formula & symmetry & method & result \\
\hline
Nb$_{5}$Ir & #65 & r2SCAN meta-GGA & NN Nb–Ir separation 2.79 Å; smallest niobium–niobium separation d$_{min}$ 2.79 Å \\
Ba$_{3}$Al$_{2}$Bi$_{4}$ & #15 & HSE06 hybrid DFT & calculated smallest direct band-gap energy E$_{g}$,dir 0.80 eV; calculated E$_{g}$ (with SOC) 0.30 eV; calculated lowest direct bandgap including spin-orbit interaction 0.34 eV \\
ScNiCu$_{2}$ & #139 & r2SCAN meta-GGA & g(E$_{F}$) 0.43 per eV per atom \\
Ga & #63 & r2SCAN meta-GGA & elastic tensor component C$_{44}$ 35.6 GPa; elastic tensor component C$_{55}$ 6.1 GPa; elastic tensor component C$_{66}$ 42.0 GPa \\
monoclinic Tl2Bi2USe6 & #12 & r²SCAN+rVV10 & valence-band separation E$_{v1}$ − E$_{v2}$ within the VBM spin channel 0.00 eV \\
LaAgSb$_{2}$ & #129 & r²SCAN+rVV10 & average QTAIM atomic volume of La 22.9 Å^3; average QTAIM atomic volume of Ag 20.3 Å^3; average QTAIM atomic volume of Sb 31.2 Å^3 \\
ordered Mg$_{0.8}$Hg$_{0.2}$S & #160 & r2SCAN meta-GGA & average electron effective mass 0.30 m_0 \\
Cs2KIrF6 & Fm-3m & r2SCAN meta-GGA & cesium 5p occupation number per atom 5.9; cesium 5p band centre (filled states only, valence band top at zero) -7.98 eV; potassium 3p occupation number per atom 6.0; potassium 3p band centre (filled states only, valence band top at zero) -12.91 eV; iridium 5d occupation number per atom 7.0; iridium 5d band centre (filled states only, valence band top at zero) -1.75 eV \\
Nb$_{2}$VSb & #40 & r2SCAN meta-GGA & Sb NQCC (absolute value) 39.4 MHz; highest pure quadrupole resonance frequency of antimony 11.7 MHz \\
NaHg$_{6}$F$_{12}$ & #148 & r2SCAN meta-GGA & electronic density of states N(E$_{F}$) with SO coupling 0.08 per eV per atom \\
Pd$_{9}$Bi$_{2}$Te & #123 & r2SCAN meta-GGA & optical dielectric constant (real part, 633 nm) -4.7; imaginary permittivity ε″ at 633 nm 34 \\
Sr$_{4}$Ni$_{3}$O$_{9}$ & #150 & r²SCAN+U & depth of the other spin channel's band edge below the valence band maximum 0.00 eV; E$_{CBM}$(opposite spin) − E$_{CBM}$ 0.00 eV \\
NbV$_{2}$O$_{6}$ & #1 & r²SCAN+U & elastic tensor component C$_{11}$ 266 GPa; elastic tensor component C$_{12}$ 99.8 GPa; elastic tensor component C$_{13}$ 100 GPa; elastic tensor component C$_{22}$ 220 GPa; elastic tensor component C$_{23}$ 99.5 GPa; elastic tensor component C$_{33}$ 292 GPa \\
Na2PbPa2O7 & Imm2 & r2SCAN meta-GGA & density of states effective mass for electrons 15 m_0; effective density of states in the conduction band at room temperature 1.4e+21 cm^-3; energy of the next conduction band above the lowest one 0.00 eV; m$_{h}$ 1.4 m_0; hole density-of-states effective mass 4.1 m_0; VB effective density of states at room temperature 2.1e+20 cm^-3 \\
La$_{2}$TaIr$_{4}$Si$_{3}$ & #115 & r2SCAN meta-GGA & wavelength of the dip in reflectivity 590 nm; reflectivity at the bottom of the spectral dip 41 % \\
denningite-type CuMnTe$_{4}$O$_{10}$ & - & r²SCAN+U & electron effective mass along the c axis 20 m_0 \\
Sr2CoScAsO3 & P4/nmm & HSE06 hybrid DFT & calculated energy gap 0.0 eV \\
BaAgPoF & #129 & HSE06 hybrid DFT & calculated smallest direct band-gap energy E$_{g}$,dir 1.68 eV; calculated E$_{g}$ (with SOC) 1.01 eV; calculated lowest direct bandgap including spin-orbit interaction 1.01 eV \\
C14H14Cl2N4Zn & P21 & r²SCAN+rVV10 & zinc 3d occupation number per atom 10; zinc 3d band centre (filled states only, valence band top at zero) -4.92 eV; carbon 2p occupation number per atom 2.8; carbon 2p band centre (filled states only, valence band top at zero) -4.37 eV; nitrogen 2p occupation number per atom 3.2; nitrogen 2p band centre (filled states only, valence band top at zero) -4.80 eV \\
NaLaMgH$_{6}$ & #143 & r²SCAN shifted to the HSE06 gap & static refractive index n(0) 2.09; high-frequency dielectric constant 4.36; refractive index at a wavelength of 589 nm 2.18; optical birefringence (λ → ∞) 0.032; birefringence at a wavelength of 589 nm 0.034; Abbe no. 17 \\
Ba$_{2}$TiAs$_{3}$ & #63 & r²SCAN+rVV10 & ρ 5.36 g/cm3 \\
stannite Cu$_{2}$MnGeTe$_{4}$ & - & r²SCAN+rVV10 & incompressibility 54 GPa \\
Mg$_{3}$Pd$_{2}$Sn & #123 & r2SCAN meta-GGA & palladium 4d occupation number per atom 9.7; centre of gravity of the occupied Pd 4d states with respect to the Fermi energy -3.36 eV; tin 5s occupation number per atom 1.7; centre of gravity of the occupied Sn 5s states with respect to the Fermi energy -7.13 eV; tin 5p occupation number per atom 3.2; centre of gravity of the occupied Sn 5p states with respect to the Fermi energy -3.12 eV \\
Rh$_{5}$Ir & #38 & r2SCAN meta-GGA & ε″ (interband, 0.5 eV) 155; ε″ (interband, 0.75 eV) 95; ε″ (interband, 1 eV) 66; ε″ (interband, 1.25 eV) 51; ε″ (interband, 1.5 eV) 45; ε″ (interband, 2 eV) 40 \\
CH$_{4}$FrN$_{3}$ & #62 & r²SCAN+rVV10 & ΔE$_{f}$ -0.4 eV/atom \\
BaPd$_{2}$Ga$_{2}$ & #14 & r2SCAN meta-GGA & avg. Bader charge (Ba) 1.32 e; avg. Bader charge (Pd) -0.82 e; avg. Bader charge (Ga) 0.16 e \\
Ti$_{3}$Ni$_{2}$Cu & #65 & r2SCAN meta-GGA & PDOS(E$_{F}$) of titanium 3d orbitals per eV per atom of Ti 1.27; PDOS(E$_{F}$) of nickel 3d orbitals per eV per atom of Ni 0.65; PDOS(E$_{F}$) of copper 3d orbitals per eV per atom of Cu 0.21 \\
Mg$_{3}$In$_{2}$Se$_{6}$ & #146 & r²SCAN+rVV10 & elastic tensor component C$_{11}$ 53.7 GPa; elastic tensor component C$_{12}$ 26.6 GPa; elastic tensor component C$_{13}$ 21.3 GPa; elastic tensor component C$_{33}$ 67.8 GPa; elastic tensor component C$_{44}$ 14.5 GPa; elastic tensor component C$_{14}$ -0.1 GPa \\
Sr3Fe2GaO9 & P-3m1 & r²SCAN+U & maximum ρλ over the transport axes 56.4 ×10⁻¹⁶ Ω m²; charge-current spin polarization P$_{j}$ 78 % \\
C2H5Li2NO6S & Pna21 & r²SCAN+rVV10 & effective mass of electrons in the layer plane 3.2 m_0; density of states effective mass for electrons 6.3 m_0; effective density of states in the conduction band at room temperature 4e+20 cm^-3; energy of the next conduction band above the lowest one 0.00 eV; m$_{h}$ 18 m_0; hole effective mass parallel to the layers 13 m_0 \\
C6H22N4O16P4Zn4 & P-1 & r²SCAN+rVV10 & modulus of rigidity 21.6 GPa; Young's modulus E 56.2 GPa; Poisson's coefficient ν 0.30; ρ 2.74 g/cm3; hydrostatic bulk modulus 44.9 GPa; universal elastic anisotropy index 1.3 \\
CsCd$_{2}$ & #74 & r2SCAN meta-GGA & Drude plasma frequency 2.78 eV; v$_{F}$,rms 4.10 ×10⁵ m/s; product of resistivity and mean free path 29.4 ×10⁻¹⁶ Ω m²; lowest plasma frequency ω$_{p}$ 2.43 eV; maximum plasma energy ħω_p 3.33 eV; ρλ product along the best axis 22.5 ×10⁻¹⁶ Ω m² \\